HfPtZn11 (C2/m) by r2SCAN → ΔH_f -0.21 eV atom⁻¹
AgAuF3 (Pmmn, No. 59) by r2SCAN → ΔH_f -1.06 eV atom⁻¹
MgPd6As4 (P-6m2, No. 187) by r2SCAN → ΔH_f -0.40 eV atom⁻¹
FeSbS (Pbca, No. 61) by r2SCAN → ΔH_f -0.24 eV atom⁻¹
BeAlB (F-43m, No. 216) by r2SCAN → ΔH_f -0.09 eV atom⁻¹
PdP4F12 (I-43m, No. 217) by r2SCAN+rVV10 → ΔH_f -2.46 eV atom⁻¹
Ta4WSe10 (Cm, No. 8) by r2SCAN+rVV10 → ΔH_f -0.87 eV atom⁻¹
Hf2Rh9Sn (P4/mmm, No. 123) by r2SCAN → ΔH_f -0.61 eV atom⁻¹
SrCaPdPt (Amm2, No. 38) by r2SCAN → ΔH_f -0.77 eV atom⁻¹
TaMn4Pt (F-43m) by r2SCAN → ΔH_f -0.14 eV atom⁻¹
BaCr2PaO8 (P-1, No. 2) by r2SCAN+U → ΔH_f -2.71 eV atom⁻¹
Pd2Au3In (Fddd) by r2SCAN → ΔH_f -0.27 eV atom⁻¹